DFT results

When MgZr(BO3)2 (space group R-3) is calculated with DFT (r2SCAN), the compression modulus is 149 GPa.

When a (011)-oriented surface of Mn₂ZnN (space group Cmcm) is calculated with DFT (r2SCAN), the vacuum work function is 3.89 eV.